Simulation summary

Formula & Space group & Case & Method & Result \\
\hline
Mg4YPt5 & P4/mmm & - & DFT-PBEsol & density of states within about 0.4 eV of the Fermi level 0.308 states/eV per atom \\
AlBAs2 & P1 & neutral H interstitial, 24-atom cell & DFT (LDA) & theoretical widest gap near the Fermi level 0.546 eV; theoretical gap between filled and empty levels 0.000 eV \\